Simulation summary

HSE06 ΔSCF on r2SCAN geometries predicts that P incorporated on the Si sublattice (PSi) in zircon-type hafnium orthosilicate (charge +1, atom: Si with 4 O at 1.62 to 1.63 Å, 3.6 Å from the defect) (remark: such values missed their lab check; the frozen core may make Si's shifts 10 to 20% too large) has a ΔE_B(Si 2p) relative to the perfect crystal of 0.28 eV.